Computed values

gaseous Cl2O, name: dichlorine monoxide; binary-encounter-Bethe (BEB) theory on Hartree-Fock orbitals with an ωB97M-V threshold (remark: not checked against measurements); electron-impact TICS at 100 eV 7.26 Å²; electron-impact TICS at 200 eV 5.87 Å²; electron-impact TICS at 500 eV 3.48 Å²; electron-impact TICS at 1000 eV 2.12 Å²
nitrogen substituting for oxygen in amorphous indium gallium zinc oxide (In:Ga:Zn = 1:2:1), on the site of the oxygen atom that had bonds of 1.85, 1.94 and 2.27 Å to Ga, Zn and In, E_F at the bottom of the conduction band, with respect to ½N2 and ½O2; HSE06 (remark: a learned potential made the glass; not checked against measurements, and a related check on crystals missed; a single hole may be bound too weakly; one site in one model); E^f (q = 0) 4.39 eV
LaIn3 in Pm-3m, r²SCAN geometry; PBEsol + Boltzmann transport with a constant relaxation time (remark: the same calculation in r2SCAN missed its lab check on Hall coefficients for a constant mean free path; the mean Hall coefficient's sign depends on the scattering that is assumed); ordinary low-field Hall coefficient R_H at 295 K (negative for electrons) -3.05 ×10⁻¹⁰ m³/C
organosilicate glass (SiCOH) with two methyl groups to three Si (modelled as Si27C18O45H54), reaction Si-CH3 + HCl → Si-Cl + CH4 of one molecule with one Si-CH3 bond, at one 1.84 Å bond picked for a low transition state, with the attacked Si bonded to 3 O and 1 C, and the leaving C to 3 H and 1 Si at angles of 109°, 112° and 112° to the bond; transition-state theory on r2SCAN+rVV10 (remark: not checked against measurements; the glass is a bond-switching model; may be several orders of magnitude too high; no tunnelling or back reaction); log10(k/s⁻¹) at 25 °C, with the molecule already next to the bond -15.4; log₁₀ k_eff (effective rate per bond in s⁻¹, equilibrium with 1 bar gas, 25 °C) -17.0